Simulation summary

According to PBE, TaV₄WC₆ (space group P6̄, #174) has a density of states N(E) averaged over approximately E_F ± 0.4 eV of 0.862 states/eV per atom.
According to vdW-DF2, ZrTi7Si8 (space group Pmmm) has a cell volume per atom of 16.2 Å^3/atom.
According to PBEsol, Hf₃SiNb₂N₆ (space group P3̄m1, #164) (+1.5% uniaxial strain along [11-20], other dimensions held) has a mean nearest-neighbour distance of 2.135 Å, a min. Si–1NN distance of 2.019 Å and a first-shell Si bond distance (max.) of 2.062 Å.
At the PBE level, Hf₂CoNi₃Si₄ (space group C222, #21) shows a lattice parameter a of 5.293 Å, a unit cell dimension b of 9.695 Å, a unit-cell parameter c of 5.294 Å, a calculated density of 8.609 g/cm³, a mean nearest-neighbour distance of 2.381 Å and a min. Ni–1NN distance of 2.260 Å.
At the r2SCAN level, delafossite-type copper tantalum nitride (remark: doubtful) shows an electron effective mass of 0.35 m₀.
At the MACE-MPA-0 (machine-learned potential) level, ScAg₃C (space group Pm3̄m, #221) shows a lowest zone-center optical phonon frequency (negative if imaginary) of -86.29 1/cm.
At the SevenNet-l3i5 (machine-learned potential) level, Fe5CdO8 (space group F-43m) shows a lowest zone-center optical phonon frequency (negative if imaginary) of 105.4 1/cm.
According to rVV10, Ti₃NbO₈ (space group P2/m, #10) (+1.5% biaxial strain in the (100) plane) (remark: doubtful) has a density of states N(E) averaged over approximately E_F ± 0.4 eV of 0.371 states/eV per atom.
According to PBEsol, AgCuMn₂Sb₂ (space group P4̄m2, #115) has a net magnetic moment μ of 0.00 μB/atom.
According to rev-vdW-DF2, Sc₂Ge₂Te₅ (space group P3m1, #156) (P3m1 order with 29% unlike pairs) has a cell volume per atom of 28.2 Å^3/atom.
According to PBE, Ba₂CuS₃ (space group P6̄, #174) has a lattice parameter a of 7.252 Å, a unit-cell parameter c of 4.685 Å, a calculated density of 3.380 g/cm³ and a mean nearest-neighbour distance of 2.505 Å.
According to PBE, InB₂Sb₃ (space group Imm2, #44) has a cell volume per atom of 23.0 Å^3/atom.
According to PBE, Be₂TiGeO₆ (space group R3, #146) (remark: without LO-TO splitting) has a highest Γ-point phonon frequency of 778 1/cm.
At the PBE level, Ga8P7As (space group F-43m) (+1.5% biaxial strain in the (111) plane) shows a cell volume per atom of 21.7 Å^3/atom.
According to PET-OMAD-S (machine-learned potential), HfSi₃O₈ (space group C2, #5) has a cell volume per atom of 18.0 Å^3/atom.
At the PBEsol level, Co₈Sb₃As (space group P4mm, #99) (spins ferromagnetic) (remark: doubtful) shows a formation energy from the elements of 0.07 eV per atom.
At the GW (G0W0@PBE) level, HfZrS₂Se₂ (space group P3m1, #156) shows a calculated direct gap E_g,dir of 1.971 eV.
According to r2SCAN, Al2AsSb (space group P-4m2) has a directionally averaged hole effective mass (harmonic mean) of 0.223 m₀, a Voigt–Reuss–Hill shear modulus of 37.87 GPa, an E_Hill of 94.95 GPa, a second-order elastic constant C11 of 122.0 GPa and a second-order elastic constant C12 of 24.17 GPa.
According to PBE, RbVF₃ (space group Pm3̄m, #221) has a calculated energy gap of 1.67 eV.
At the r2SCAN level, HfZr₃O₈ (space group Amm2, #38) (+0.5% biaxial strain in the (010) plane) shows a lattice parameter a of 3.611 Å, a unit cell dimension b of 7.156 Å, a unit-cell parameter c of 10.48 Å, a calculated density of 7.116 g/cm³, a mean nearest-neighbour distance of 2.066 Å and a min. O–1NN distance of 2.054 Å.
According to PBE, Li₂HgSn (space group F4̄3m, #216) (remark: doubtful) has a density of states N(E) averaged over approximately E_F ± 0.2 eV of 0.120 states/eV per atom.
According to PBEsol, K₄CrPtF₁₂ (space group R3̄m, #166) has a maximum site-projected spin moment of 2.047 Bohr magnetons.
At the vdW-DF-cx level, strontium peroxide (SrO₂) (space group I4/mmm, #139) shows a calculated direct gap E_g,dir of 3.022 eV.
At the r2SCAN+D3(BJ) level, CdSc₂SnO₆ (space group P3̄m1, #164) shows an electron effective mass of 0.57 m₀.
According to PET-OMat-S (machine-learned potential), RhNi₂Cu₂ (space group I4/mmm, #139) has a Voigt–Reuss–Hill shear modulus of 64.43 GPa, an E_Hill of 172.8 GPa, a second-order elastic constant C11 of 273.2 GPa, a second-order elastic constant C12 of 123.1 GPa, a second-order elastic constant C13 of 159.9 GPa and a second-order elastic constant C33 of 202.1 GPa.
According to PBEsol, AlScN₂ (space group C2/m, #12) has a calculated density of 4.230 g/cm³, a mean nearest-neighbour distance of 2.093 Å, a lattice parameter a of 10.02 Å, a unit cell dimension b of 3.021 Å, a unit-cell parameter c of 5.255 Å and a β (conventional cell) of 99.49 degrees.
According to PBE, Ti4Fe2In5 (space group P2/m) has a maximum site-projected spin moment of 0.000 Bohr magnetons.
At the PBE level, Mg5Zn2O7 (space group I4/mmm) (+2.4% uniaxial strain along [001], other dimensions held) shows a directionally averaged hole effective mass (harmonic mean) of 0.861 m₀, an E_strained − E_unstrained of 3.854 meV/atom and a σ_uniaxial (tensile > 0) of 5.343 GPa.
At the B3LYP level, Mg₄SeTe₃ (space group Cm, #8) (+3% biaxial strain in the (001) plane, other dimensions held) shows a calculated energy gap of 3.01 eV.
According to PW91, Ga3AlP3As (space group R3m) (-3% biaxial strain in the (11-20) plane) has a directionally averaged hole effective mass (harmonic mean) of 0.258 m₀.
At the PBE level, KCuNbN₂ (space group P4̄m2, #115) (+0.8% biaxial strain in the (100) plane) shows a density of states N(E) averaged over approximately E_F ± 0.2 eV of 0.561 states/eV per atom, an E_strained − E_unstrained of 0.695 meV/atom and a half-trace of the in-plane stress tensor (compression negative) of 0.749 GPa.
According to LDA, Ru₃Ir₂Co (space group C2/m, #12) (+1% biaxial strain in the (100) plane, other dimensions held) has a density of states N(E) averaged over approximately E_F ± 0.2 eV of 1.088 states/eV per atom and a maximum site-projected spin moment of 0.003 Bohr magnetons.